First-principles data

orthorhombic Mo<sub>2</sub>CrIr<sub>5</sub> (Amm2), Va<sub>Mo</sub><sup>×</sup> (next to 2 Cr, 8 Ir and 2 Mo), 32-atom cell by r2SCAN => average nearest-neighbor outward relaxation at the defect site -0.022 Å, max. displacement of host atoms 0.065 Å
tetragonal Ti<sub>8</sub>PdNi<sub>3</sub> (P4/mmm), Pd<sub>Ti</sub><sup>×</sup> (site 2 of 4), 48-atom cell by PBEsol => average nearest-neighbor outward relaxation at the defect site 0.017 Å, max. displacement of host atoms 0.220 Å
trigonal TiSn<sub>3</sub>S<sub>6</sub>Se<sub>2</sub> (P-3m1), Va<sub>Se</sub><sup>×</sup>, 36-atom cell by rVV10 => average nearest-neighbor outward relaxation at the defect site -0.005 Å, max. displacement of host atoms 0.723 Å
triclinic SnGe<sub>3</sub>Si (P1), Va<sub>Ge</sub><sup>×</sup> (next to 1 Si and 3 Sn), 30-atom cell by PBEsol => average nearest-neighbor outward relaxation at the defect site -0.457 Å, max. displacement of host atoms 1.053 Å
LaGaAl3 (I4mm), neutral La-on-Al antisite (4-fold site), 45-atom cell by r2SCAN => average nearest-neighbor outward relaxation at the defect site 0.204 Å, max. displacement of host atoms 0.270 Å
Nb8Pd (I4/mmm), neutral Nb vacancy (14-fold site), 27-atom cell by r2SCAN (remark: doubtful: the result may have an error that comes from the set-up or the analysis) => average nearest-neighbor outward relaxation at the defect site -0.027 Å
orthorhombic TaNb<sub>2</sub>MoS<sub>8</sub> (Pmm2), Va<sub>S</sub><sup>×</sup> (site 2 of 4), 24-atom cell by r²SCAN+D3(BJ) => average nearest-neighbor outward relaxation at the defect site 0.131 Å, max. displacement of host atoms 0.374 Å
monoclinic Li<sub>3</sub>LaAt<sub>6</sub> (C2), Va<sub>At</sub><sup>×</sup> (site 3 of 3), 30-atom cell by r2SCAN => average nearest-neighbor outward relaxation at the defect site 0.028 Å, max. displacement of host atoms 0.351 Å
rhombohedral Mo<sub>3</sub>IrPtAl<sub>3</sub> (R3), Va<sub>Ir</sub><sup>×</sup>, 32-atom cell by r2SCAN => average nearest-neighbor outward relaxation at the defect site 0.031 Å, max. displacement of host atoms 0.346 Å
orthorhombic In<sub>3</sub>GaTe<sub>4</sub> (Pmmm), Va<sub>Te</sub><sup>×</sup> (site 3 of 3), 32-atom cell by PBEsol => average nearest-neighbor outward relaxation at the defect site -0.243 Å, max. displacement of host atoms 1.468 Å
tetragonal TaWIr<sub>6</sub> (P4/mmm), Ir<sub>Ta</sub><sup>×</sup>, 32-atom cell by r2SCAN => average nearest-neighbor outward relaxation at the defect site -0.001 Å, max. displacement of host atoms 0.014 Å
Zn4S2SeTe (P3m1), neutral Zn vacancy (next to 3 S and 1 Se), 32-atom cell by PBEsol => average nearest-neighbor outward relaxation at the defect site -0.076 Å, max. displacement of host atoms 0.237 Å
monoclinic ScBi<sub>3</sub>S<sub>6</sub> (P2<sub>1</sub>/m), Va<sub>Bi</sub><sup>×</sup> (site 1 of 3), 40-atom cell by r2SCAN => average nearest-neighbor outward relaxation at the defect site -0.075 Å, max. displacement of host atoms 1.050 Å
monoclinic CdZn<sub>2</sub>O<sub>3</sub> (Cc), Va<sub>O</sub><sup>×</sup> (site 2 of 3), 36-atom cell by r2SCAN => average nearest-neighbor outward relaxation at the defect site -0.138 Å, max. displacement of host atoms 0.461 Å
tetragonal LaPdZnGe<sub>2</sub> (I-4m2), La<sub>Pd</sub><sup>×</sup>, 25-atom cell by r2SCAN => average nearest-neighbor outward relaxation at the defect site 0.254 Å, max. displacement of host atoms 0.259 Å
tetragonal Ti<sub>2</sub>MnPt<sub>2</sub>CuAl<sub>2</sub> (P-4m2), Va<sub>Cu</sub><sup>×</sup>, 32-atom cell by r2SCAN => average nearest-neighbor outward relaxation at the defect site -0.036 Å, max. displacement of host atoms 0.055 Å
SnPt4S10 (C2/m), neutral S vacancy (site 1 of 5), 30-atom cell by r²SCAN+D3(BJ) => average nearest-neighbor outward relaxation at the defect site 0.067 Å, max. displacement of host atoms 0.203 Å
Hf4AlC2Te (P-6m2), neutral Al-on-Hf antisite (site 1 of 2), 32-atom cell by r2SCAN => average nearest-neighbor outward relaxation at the defect site -0.041 Å, max. displacement of host atoms 0.041 Å
cubic K<sub>2</sub>NaCoN<sub>6</sub>O<sub>12</sub> (Fm-3), Va<sub>K</sub><sup>×</sup>, 44-atom cell by r2SCAN => average nearest-neighbor outward relaxation at the defect site 0.082 Å, max. displacement of host atoms 0.146 Å
SnGe2SSe2 (P1), neutral S-on-Se antisite (site 3 of 4), 36-atom cell by PBEsol => average nearest-neighbor outward relaxation at the defect site -0.054 Å, max. displacement of host atoms 0.112 Å
Ca2NiSn2 (C2/m), neutral Ni-on-Sn antisite (9-fold site), 30-atom cell by r2SCAN => average nearest-neighbor outward relaxation at the defect site -0.115 Å, max. displacement of host atoms 0.164 Å
SrHfIr2Al (I-4m2), neutral vacancy on the Ir sublattice, 25-atom cell by r2SCAN => average nearest-neighbor outward relaxation at the defect site 0.090 Å, max. displacement of host atoms 0.191 Å
tetragonal Ti<sub>2</sub>RhCo<sub>5</sub> (I4/mmm), Co<sub>Ti</sub><sup>×</sup>, 32-atom cell by r2SCAN => average nearest-neighbor outward relaxation at the defect site -0.048 Å, max. displacement of host atoms 0.078 Å
triclinic LuWO<sub>4</sub>Cl (P-1), Va<sub>Lu</sub><sup>×</sup>, 42-atom cell by PBEsol (remark: doubtful: the result may have an error that comes from the set-up or the analysis) => average nearest-neighbor outward relaxation at the defect site 0.097 Å